First-principles data

Within DFT-HSE06, a neutral magnesium vacancy defect (VMg) (next to 4 Au, 2 Mg and 8 Zn) in Mg2AuZn3 (Fmmm, no. 69) (cell size N_atoms = 36) is found to have a density of states within about 0.4 eV of the Fermi level of 0.259 states/eV per atom.
Within vdW-DF3-opt1, an aluminum atom occupying a silicon lattice site (AlSi) (9-fold site) in ScRh3Si7 (R-3c, no. 167) (1/28 substitution) is found to have a density of states within about 0.4 eV of the Fermi level of 0.122 states/eV per atom.